Formula & Symmetry & System & Method & Remark & ω$_{max}$(Γ) [cm⁻¹] \\
\hline
Mg4LaY & F-43m & -1.5% biaxial strain in the (110) plane & PBEsol & without LO-TO splitting & 332 \\
Hg4SSeTe2 & P3m1 & - & PET-OMAD-S (machine-learned potential) & without LO-TO splitting & 246 \\